Calculated properties

H atom loss from gaseous SiHCl3 to form SiCl3 by PBE0-D3(BJ)//ωB97X-D3(BJ) (remark: not checked against measurements) → ΔE_diss(0 K) 3.68 eV
the gas-phase dissociation AsFCl2 → AsFCl + Cl by ωB97M-V//ωB97X-D3(BJ) (remark: not checked against measurements) → ΔE_diss(0 K) 3.31 eV
reaction SiCl2(OH)(g) → SiCl2(g) + OH(g) by ωB97M-V//ωB97X-D3(BJ) (remark: not checked against measurements) → ΔE_diss(0 K) 3.39 eV
the gas-phase dissociation nHexNH2 → CH3CH2CH2CH2CH2CH2 + NH2, parent molecule: hexylamine by PBE0-D3(BJ)//ωB97X-D3(BJ) (remark: not checked against measurements) → ΔE_diss(0 K) 3.51 eV